With GGA-PBE, we obtain for FeCoB2 [No. 31] a volume of 7.9 Å³/atom. With GGA-PBE, we obtain for a Bi_{Hf} center in HfSiC2 [No. 160] ((0001) biaxial strain ε_∥ = +2.25% (ordered-cell indexing), 1 of 7 sublattice sites) (remark: doubtful) a substitution energy of 4.22 eV. With r2SCAN meta-GGA, we obtain for Cd2InGa3S8 [C2] a hole mass (harmonic mean over directions) of 0.615 m_e and an energy of mixing from CdIn2S4 and CdGa2S4 in the Ama2 structure of -14.19 meV/atom. With r2SCAN meta-GGA, we obtain for the Ta2WMo3 (010) surface [No. 38] (6.9 Å slab) a work function of 4.82 eV. With PET-MAD-S 1.6+D3(BJ) (machine-learned potential), we obtain for In4Se3S [Pmn21] a shear modulus (Hill average) of 15.33 GPa, a Young's modulus (Hill average) of 39.19 GPa and a Poisson's ratio (Hill average) of 0.278. Calculations on the TiCrSb2 (10-10) surface [No. 164] (3.5 Å slab) with GGA-PBEsol (remark: doubtful) yield a surface energy of 1.24 J/m2. Calculations on the NaBiS2 (11-20) surface [No. 166] (6.1 Å slab) with r2SCAN meta-GGA yield an ionization energy of 4.61 eV. With r2SCAN meta-GGA, we obtain for the (100) surface of ZrGeO4 [C2/m] (11.2 Å film) an electron affinity of 2.89 eV. With GGA-PBEsol, we obtain for Zr3Si2GeN8 [No. 5] (remark: doubtful: it includes the strain energy of another functional's geometry) an energy of mixing from Zr3Ge3N8 and Zr3Si3N8 in the C2 structure of -37.18 meV/atom. Calculations on the TiCu (11-20) surface [No. 187] (6.8 Å slab) with EAM (force field) yield a surface energy of 1.67 J/m2. With PET-OMat-S (machine-learned potential), we obtain for CoAg2Sn2 [No. 187] a bulk modulus of 91 GPa. With GFN1-xTB (tight binding), we obtain for a neutral C vacancy (site 1 of 2) in Si2CGe [R3m] (32-atom cell) (remark: doubtful: the average over energy may be far from the value at the Fermi level itself, and can even change the other way) a density of states within about 0.4 eV of the Fermi level of 0.166 states/eV per atom.